DFT results

With HSE06, we obtain for a calcium dopant on an aluminum site (Ca_Al) in α-aluminium oxide (remark: a lower state may be missing; a charge may not be stable; the host's gap may be too narrow; not checked against measurements) an acceptor level (0/−) above Ev of 0.95 eV and an acceptor level (0/−) below Ec of 7.16 eV. Calculations on 1T-Nb₂CS₂ (DFT-r2SCAN optimised crystal structure) with LAK + Boltzmann transport with a constant relaxation time (remark: the same calculation in r2SCAN missed its lab check on Hall coefficients for a constant mean free path; without dispersion, so weakly bound layers or chains may lie too far apart; so anisotropic that a polycrystal's value can lie far from the mean; numerically unsure, as it hardly conducts in one direction) yield an ordinary RH (B ∥ a, B → 0, 295 K) of 0.026 ×10⁻¹⁰ m³/C, a low-field ordinary Hall coefficient RH at 295 K for B ∥ c of -2.10 ×10⁻¹⁰ m³/C and an ordinary ⟨RH⟩ (295 K, B → 0, orientation average) of -0.682 ×10⁻¹⁰ m³/C.